1. ordered Sn0.5Ge0.5Pb3Se4 (Cm, no. 8): PBE0-1/3 (remark: doubtful: it includes the strain energy of another functional's geometry) mixing energy relative to Pb3GeSe4 and SnPb3Se4 in the C2/m structure -0.002 meV atom⁻¹